Calculated properties

Within r²SCAN+rVV10//rev-vdW-DF2, the reaction Mo((CH3)3CN)* → Mo* + (CH3)3CN* on Si-terminated tetragonal MoSi2(112) (remark: this method puts whole depositions too far uphill) is found to have a ΔE of reaction with adsorbates at infinite separation of 0.32 eV.

Within rev-vdW-DF2, H atom transfer from adsorbed CNH2 to the Al-terminated Al3Ti(110) surface, leaving CNH* (remark: not checked against measurements) is found to have a ΔE of reaction with adsorbates at infinite separation of 0.14 eV.

Within rev-vdW-DF2//r²SCAN+rVV10, the reaction O-AlEt2* → O-Al(CH2CH2)* + C2H6 (hydrogen transfer between ligands; following O-H* + AlEt3 → O-AlEt2* + C2H6; the grafted Al is bonded to one O and one OH of the surface) on hydroxylated (101) surface of α-cristobalite SiO2, 4.9 OH nm⁻², all single silanols (1.63 nm² cell) (remark: not checked against measurements) is found to have a reaction energy ΔEr to the isolated products of 1.77 eV, a pre-desorption reaction energy (to adsorbed products) of 1.54 eV and an energy of desorption of the gaseous product of 0.23 eV.

Within RPBE//r²SCAN+rVV10, the reaction MoO2Cl* → MoO2* + Cl* (further dissociation; following MoO2Cl2 → MoO2Cl* + Cl*; the grafted Mo is bonded to three Pt of the surface) on clean Pt(111) (1.07 nm² cell) (remark: not checked against measurements; its electronic state is in doubt) is found to have a reaction energy (negative = exothermic) of 0.67 eV and a ΔE_rxn, product at the best site found of 0.69 eV.

The reaction O-H* + Hf(NMe2)4 → O-Hf(NMe2)3* + HNMe2 (Hf(NMe2)4 = tetrakis(dimethylamido)hafnium) at a full inhibitor layer of (dimethylamino)trimethylsilane (bound by SiMe3(NMe2) + H* → SiC3H9* + C2H7N; 2.5 per nm²), less one molecule per cell, on Ru(0001) surface covered by disordered RuO2 with 3.8 OH/nm² (Ru native-oxide model) (1.57 nm² cell) was studied in optB88-vdW//r²SCAN+rVV10 (remark: not checked against measurements; its electronic state is in doubt; one patch of a glass that a learned potential made), where its reaction energy from the separated reactants to the adsorbed products equals -2.68 eV and its net reaction energy with reactants and products at infinite separation equals -2.65 eV.

Within r²SCAN+rVV10//rev-vdW-DF2, CH3CH(CH3)CH3(a) → CH3C(CH3)CH3(a) + H(a) on the Ru(10-15) facet (remark: not checked against measurements) is found to have a ΔE of reaction with adsorbates at infinite separation of -0.32 eV.

the reaction Al(CH3)2F* → Al(CH3)F* + CH3* on Al-terminated RuAl(100) was studied in RPBE//rev-vdW-DF2 (remark: this method puts whole depositions too far uphill), where its ΔE of reaction with adsorbates at infinite separation equals 0.32 eV.

The reaction N-SiH2I* + H → N-SiH2* + HI (ligand's removal by a hydrogen atom; following N-H* + SiH2I2 → N-SiH2I* + HI; the grafted Si is bonded to one NH of the surface) on (0001) face of β-Si3N4 bearing 6.0 NH2 and 6.0 NH per 100 Å² (1.50 nm² cell) was studied in HSE06-D3(BJ)//r²SCAN+rVV10 (remark: not checked against measurements), where its reaction energy after byproduct desorption, relative to the separated reactants equals 0.41 eV, its pre-desorption reaction energy E_rxn (vs. separated reactants) equals 0.05 eV and its volatile by-product desorption energy equals 0.36 eV.